HSE06 + spin-orbit coupling gives electrons in LuBiO3 [R3c] a thermopower S with 1e+18 carriers/cm³ at 600 K of -648 uV/K, a thermopower S with 1e+19 carriers/cm³ at 600 K of -450 uV/K, a thermopower S with 1e+20 carriers/cm³ at 600 K of -258 uV/K and a thermopower S with 1e+21 carriers/cm³ at 600 K of -96 uV/K. r2SCAN + spin-orbit coupling predicts that hole transport in Ba2PO3N [Pnma, no. 62] has a thermopower S with 1e+18 carriers/cm³ at 600 K of 727 uV/K, a thermopower S with 1e+19 carriers/cm³ at 600 K of 529 uV/K, a thermopower S with 1e+20 carriers/cm³ at 600 K of 332 uV/K and a thermopower S with 1e+21 carriers/cm³ at 600 K of 145 uV/K.